When F$_{O}$ in Ba$_4$O$_{19}$Sb$_6$ [I23, #197] (2a position (0, 0, 0), optimal growth conditions for forming this defect) is calculated with r²SCAN with HSE06 band edges, the defect formation energy with E$_F$ halfway between the VBM and CBM is -1.41 eV.
We ran r²SCAN+rVV10 on Sb$_8$Te$_3$ [R-3m, #166] and found that its N(E$_F$) with SOC is 0.03 per eV per atom.
When Tl$_{Pb}$ in Al$_3$O$_8$Pb$_2$Sm [Pn-3m, #224] (in the growth environment that most promotes this defect) is calculated with r²SCAN with HSE06 band edges (remark: further charges may be stable; The perfect crystal gains by a distortion that a defect or a carrier set off in another calculation, so it is probably unstable at 0 K, and these numbers are for the undistorted form), the formation energy at the VBM for charge state +1 is -0.32 eV, the formation energy at the VBM for charge state 0 is 1.02 eV and the formation energy at the VBM for charge state -1 is 2.23 eV.
We ran r²SCAN+rVV10 with HSE06 band edges on Sb on Ge's site in ZnInGeAs3 [Cm] (in the growth that favours it most) and found that its formation energy at the VBM for charge state +1 is 0.27 eV and its formation energy at the VBM for charge state 0 is 0.57 eV.
When the F$_5$SrV(010) surface [P2$_1$/c, #14] (terminated by half a layer of F, with F beneath, from the bulk band edges) is calculated with HSE, the ionization potential (IP) is 7.13 eV.
When Br vacancy (V$_{Br}$) diffusion in rocksalt BrNa (q = +1) is calculated with RPA+ on HSE06's orbitals, the activation energy for one nearest-neighbor hop (4.21 Å) is 0.79 eV.
When the AlAu$_2$Ti(100) surface [Fm-3m, #225] (terminated by 2 Au, with TiAl beneath) is calculated with r²SCAN, the E$_{vac}$ − E$_F$ is 4.93 eV.
When the Se$_3$Zr(001) surface [P2$_1$/m, #11] (terminated by 2 Se, with Zr beneath, from the bulk band edges) is calculated with HSE, the E$_{vac}$ − E$_{CBM}$ is 4.76 eV.
When the (100) surface of Gd2Si2O7 [Pnma] (ending in 2 O over Si) is calculated with r²SCAN, the μ$_{loc}$ (topmost Gd atoms) is 6.83 μB.
When V$_{N}$ in Be$_2$N$_2$Sr [I4/mcm, #140] is calculated with r²SCAN with HSE06 band edges (remark: further charges may be stable), the E$_{ZPL}$ (electron capture, initial charge +2) is 1.93 eV, the reorganization energy for electron capture by the q = +2 defect is 0.75 eV, the ⟨ħω⟩ (e⁻ capture, initial q = +2) is 81 meV, the lower bound to the Huang-Rhys S factor for electron capture at a centre in charge state +2 is 9.3, the configuration-coordinate crossing-point barrier for electron capture by the +2 charge state is 0.47 eV and the photoluminescence peak energy for radiative recombination of a conduction-band electron with the defect in charge state +2 is 1.18 eV.
We ran r²SCAN on Ba$_2$InNbO$_6$ [Fm-3m, #225] and found that its formation energy relative to the convex hull is 0.0 meV/atom, its E$_{coh}$ per atom is 5.90 eV per atom and its mass per unit volume is 6.70 g cm⁻³.
We ran HSE on V$_{Si}$ in sinoite (N$_2$OSi$_2$) (remark: a lower state of v_Si(+1) may be missing; v_Si can rearrange into a lower defect; shallow levels aren't counted) and found that its highest stable q is 1 e.
When Mg vacancy in Mg3ZnS4 [P-43m] is calculated with r²SCAN with HSE06 band edges (remark: further charges may be stable), the trap level E$_t$ − E$_v$ (3+/2+) is 0.12 eV, the trap depth E$_c$ − E$_t$ (3+/2+) is 3.98 eV, the trap level E$_t$ − E$_v$ (2+/0) is 1.09 eV, the trap depth E$_c$ − E$_t$ (2+/0) is 3.01 eV, the trap level E$_t$ − E$_v$ (−/2−) is 2.27 eV and the trap depth E$_c$ − E$_t$ (−/2−) is 1.83 eV.
When Zn-vacancy-assisted migration of Zn-site Be in OZn (q = -2) is calculated with HSE (remark: this method missed its lab check), the three-dimensional diffusion barrier is 1.65 eV.
We ran r²SCAN with HSE06 band edges on N on O's site in MgPt3O6 [Cmmm] (site 8p at 0.21 0.37 0, in equilibrium with the phases into which the crystal would decompose) and found that its defect formation energy with E$_F$ halfway between the VBM and CBM is 2.09 eV.
When Se on Br's site in CsCdBr3 [P63/mmc] (in the growth that favours it most) is calculated with r²SCAN+rVV10 with HSE06 band edges, the defect formation energy with E$_F$ halfway between the VBM and CBM is 1.04 eV.
When the BLaNi$_4$(10-10) surface [P6/mmm, #191] (NiB-terminated, with 4 Ni beneath) is calculated with r²SCAN, the E$_{vac}$ − E$_F$ is 5.17 eV.
When N$_{As}$–N$_{As}$ in AsGa is calculated with HSE, the pair binding energy (positive means attraction) for (N$_{As}$-N$_{As}$)$^{0}$ from N$_{As}^{0}$ + N$_{As}^{0}$ is -0.25 eV.
When TlMgAsO$_4$·6H$_2$O [Pmn2$_1$, #31] is calculated with r²SCAN+rVV10, the exfoliation energy E$_{exf}$ with the layer frozen at its bulk geometry is 206.1 meV Å⁻², the interlayer spacing in the crystal is 6.16 Å and the d$_{min}$ (interlayer, atom to atom) is 1.59 Å.
When C$_2$La$_3$ [P-3m1, #164] is calculated with r²SCAN+rVV10, the ΔH$_f$ is -0.19 eV per atom.
We ran r²SCAN with HSE06 band edges on S$_{i}$ in monoclinic Cu$_2$S$_3$Si (in the growth environment that most promotes this defect) (remark: further charges may be stable) and found that its defect formation energy with E$_F$ halfway between the VBM and CBM is 3.10 eV.
When the H$_6$Li$_3$Rh(101) surface [Pnma, #62] (terminated by H (out of LiH), with Li, Li (out of LiH) and 2 H beneath, from the bulk band edges) is calculated with HSE, the ionization potential (IP) is 5.92 eV.
We ran r²SCAN on neutral V$_{N}$ in eta-Fe$_3$NNb$_3$ [Fd-3m, #227] (N-rich growth conditions) and found that its E$_f$ (unrelaxed) is 3.67 eV and its change in net magnetic moment is -0.7 μB.
We ran r²SCAN+U on the NiO$_6$P$_2$(110) surface [C2/c, #15] (terminated by half a layer of Ni, with Ni and O beneath) and found that its outward displacement of the outermost Ni atoms relative to the slab centre is -0.92 Å.
We ran r²SCAN on the ordered GaAs$_{0.75}$P$_{0.25}$(210) surface [P-43m, #215] (terminated by half a layer of As, with 2 Ga beneath) and found that its mean specific surface energy is 1.05 J m-2, its depth of empty surface states below the conduction band minimum is 0.28 eV and its mean direction-averaged surface stress (tensile positive) is 1.7 N/m.
We ran r²SCAN on the CoP$_2$(001) surface [P2$_1$/c, #14] (P-terminated, with P and Co beneath) and found that its outward displacement of the outermost P atoms relative to the slab centre is -0.33 Å.
We ran r²SCAN on neutral V$_{Zr}$ in GaPtZr [P-62m, #189] (Zr-rich growth conditions) (remark: Another defect let the crystal relax to a form that is 8 meV per atom lower, so the crystal may be unstable, though in a metal so small a gain may come from the sampling of k-points) and found that its defect formation enthalpy ΔH$_f$ is 3.43 eV.
When Mg on Si's site next to interstitial Cu in alpha-quartz SiO2 [P3221] is calculated with r²SCAN (remark: Mg_Si–Cu_i can rearrange into a lower defect), the pair binding energy (positive means attraction) for (Mg$_{Si}$-Cu$_{i}$)$^{-}$ from Mg$_{Si}^{2-}$ + Cu$_{i}^{+}$ is 2.91 eV.
When the O$_{15}$Rh$_5$Sr$_6$(10-11) surface [R32, #155] (O-terminated, with SrRh beneath, from the bulk band edges) is calculated with r²SCAN, the ionization potential (IP) is 3.72 eV.
We ran r²SCAN on a random solid solution of (Gd$_{0.75}$Bi$_{0.25}$)$_2$Sn$_2$O$_7$ [Fd-3m, #227] (remark: The cell didn't keep the structure that is given, since the atoms of one kind of site moved 0.09 Å together, so its values are those of a distorted form) and found that its average volume per atom is 13.2 Å^3/atom.
We ran r²SCAN on the (001) surface of Hf4CuP [P4/mcc] (ending in half a plane of CuP over 4 Hf) and found that its E$_{vac}$ − E$_F$ is 4.22 eV.
We ran r²SCAN on the H$_5$K$_3$Zn(100) surface [I4/mcm, #140] (K-terminated, with 2 H beneath) and found that its direction-averaged surface stress (tensile positive) is 0.1 N/m.